1. Ag3Cu2 (space group R-3m), Pb substituting for Ag (next to 12 Ag), 1 in 21: SG4 density of states N(E) averaged over approximately E_F ± 0.4 eV 0.294 states/eV per atom
2. cubic Zr4Ni7Ge6 (space group Im-3m), point defect V_Zr (q = 0), 34 atoms per supercell: hybrid DFT (HSE06) density of states N(E) averaged over approximately E_F ± 0.4 eV 0.524 states/eV per atom
3. Ti2InN MAX phase, point defect Ca_In, substituted fraction x = 1/8: AM05 density of states N(E) averaged over approximately E_F ± 0.4 eV 0.596 states/eV per atom
4. monoclinic SnPt7Al4 (space group Cm), intermediate pair configuration: r²SCAN+SOC density of states N(E) averaged over approximately E_F ± 0.4 eV 0.311 states/eV per atom
5. MnFeCo2 (space group I-4m2), Ni substituting for Co (site 2 of 2), 25% Ni: MVS density of states N(E) averaged over approximately E_F ± 0.4 eV 0.869 states/eV per atom, spin polarization near E_F -67.23 %, M_tot per cell 18.23 μB, maximum site-projected spin moment 3.374 μB
6. Ca2MgPd3Sb4 (space group P-4m2), Y substituting for Ca, 1 in 8: SG4 density of states N(E) averaged over approximately E_F ± 0.4 eV 0.349 states/eV per atom
7. FeAlGe (space group I4mm), As substituting for Ge, 1 in 9: DFT (PBEsol) density of states N(E) averaged over approximately E_F ± 0.4 eV 0.374 states/eV per atom, spin polarization near E_F 9.14 %, M_tot per cell 9.739 μB, maximum site-projected spin moment 1.232 μB
8. CaIrGaAl (space group R3m), neutral Al vacancy, 52-atom cell: r²SCAN+SOC density of states N(E) averaged over approximately E_F ± 0.4 eV 0.403 states/eV per atom
9. monoclinic CaMg8Rh4 (space group C2/m), point defect B_i (q = 0), 26 atoms per supercell: HSEsol density of states N(E) averaged over approximately E_F ± 0.4 eV 0.326 states/eV per atom
10. Ti3MoRuCo (space group P4mm): DFT-LDA density of states N(E) averaged over approximately E_F ± 0.4 eV 0.813 states/eV per atom
11. trigonal Ta3TiV2C6 (space group P3m1), point defect B_C (site 2 of 6), substituted fraction x = 1/24: DFT (PBEsol) (remark: doubtful: the cell isn't fully relaxed) density of states N(E) averaged over approximately E_F ± 0.4 eV 0.403 states/eV per atom
12. orthorhombic MoAl2 (space group Cmcm): HISS density of states N(E) averaged over approximately E_F ± 0.4 eV 0.187 states/eV per atom
13. orthorhombic MoPt2 (space group Cmcm), point defect O_i (q = 0), 36 atoms per supercell: hybrid DFT (HSE06) density of states N(E) averaged over approximately E_F ± 0.4 eV 0.412 states/eV per atom
14. tetragonal Ca2Pd3NiAs4 (space group P-4m2), point defect Ni_i (q = 0), 30 atoms per supercell: DFT (PBEsol) density of states N(E) averaged over approximately E_F ± 0.4 eV 0.490 states/eV per atom
15. monoclinic ScHf5N6 (space group C2/m), point defect V_Hf (q = 0) (site 3 of 3), 36 atoms per supercell: r²SCAN+SOC density of states N(E) averaged over approximately E_F ± 0.4 eV 0.212 states/eV per atom
16. L12 MnNi3 (space group Pm-3m): r²SCAN+rVV10 density of states N(E) averaged over approximately E_F ± 0.4 eV 0.674 states/eV per atom, spin polarization near E_F -24.34 %, maximum site-projected spin moment 3.614 μB [measured: ordered moment = 3.18 μB (Cu3Au type, ordered, for Mn, 298 K, neutron diffraction)]
17. tetragonal La2ScRh4P3 (space group P-4m2): DFT (PBEsol) density of states N(E) averaged over approximately E_F ± 0.4 eV 0.576 states/eV per atom
18. rhombohedral Y3Ag3SnSe8 (space group R-3m), point defect Pb_Ag, substituted fraction x = 1/6: DFT (PBEsol) density of states N(E) averaged over approximately E_F ± 0.4 eV 0.116 states/eV per atom
19. cubic Yb4Os7Ge6 (space group Im-3m), point defect B_i (q = 0), 34 atoms per supercell: DFT (r2SCAN) (remark: doubtful) density of states N(E) averaged over approximately E_F ± 0.4 eV 1.585 states/eV per atom
20. tetragonal Ca2MgAg4Al3 (space group P-4m2), point defect Mn_Mg, substituted fraction x = 1/4: DFT (PBEsol) density of states N(E) averaged over approximately E_F ± 0.4 eV 0.524 states/eV per atom, spin polarization near E_F -4.40 %, M_tot per cell 3.796 μB, maximum site-projected spin moment 3.849 μB
21. BaCu6As2 (space group P4/mmm): DFT (r2SCAN) density of states N(E) averaged over approximately E_F ± 0.4 eV 0.277 states/eV per atom
22. trigonal Ru9Ir5 (space group P3m1), point defect Cu_Ir (site 2 of 5), 6.67% Cu substitution: HSE12s density of states N(E) averaged over approximately E_F ± 0.4 eV 0.701 states/eV per atom
23. Cr2TiW2N5 (space group P3m1), neutral W vacancy (site 1 of 2), 40-atom cell: hybrid DFT (HSE06) density of states N(E) averaged over approximately E_F ± 0.4 eV 0.196 states/eV per atom, spin polarization near E_F -20.76 %, M_tot per cell 23.95 μB, maximum site-projected spin moment 2.541 μB
24. trigonal Cs3RbK2Bi2 (space group P3m1), point defect F_i (q = 0), 32 atoms per supercell: DFT (PBEsol) density of states N(E) averaged over approximately E_F ± 0.4 eV 1.041 states/eV per atom